* tetragonal ZnB2S4 (I-4): r2SCAN net moment 0.00 μB per atom
* CaAg (Cmcm): r2SCAN+rVV10 net moment 0.00 μB per atom
* monoclinic ScPSe4 (C2/m): HSE06 net moment 0.00 μB per atom
* CaCoIn4 (Pmma): r2SCAN (remark: the magnetic order is undecided) net moment 0.00 μB per atom